Simulation summary

Al randomly substituted for Si in CoSi2 (No. 225) (Si-site fraction 18%, overall site fraction 12.1/100) was studied in PBEsol, where its typical distance from Al to the nearest Al equals 2.72 Å, its typical distance from Al to the nearest Co equals 2.35 Å, its typical distance from Al to the nearest Si equals 2.65 Å, its typical distance from Co to the nearest Co equals 3.69 Å, its typical distance from Co to the nearest Si equals 2.28 Å and its typical distance from Si to the nearest Si equals 2.65 Å. Within PBEsol, chemical (antisite) disorder in PtAl (No. 198) (chemical long-range order 0.00 on a scale from 0 for random to 1 for ordered) (remark: the lattice partly rebuilt itself on relaxing; a cell changed shape, which a film might not allow; not fully relaxed) is found to have a typical distance from Al to the nearest Al of 2.77 Å, a typical distance from Al to the nearest Pt of 2.48 Å and a typical distance from Pt to the nearest Pt of 2.76 Å. Al randomly substituted for Si in NiSi2 (No. 225) (Si-site fraction 4%, overall site fraction 2.9/100) was studied in PBEsol, where its typical distance from Al to the nearest Al equals 3.60 Å, its typical distance from Al to the nearest Ni equals 2.39 Å, its typical distance from Al to the nearest Si equals 2.67 Å, its typical distance from Ni to the nearest Ni equals 3.77 Å, its typical distance from Ni to the nearest Si equals 2.33 Å and its typical distance from Si to the nearest Si equals 2.68 Å.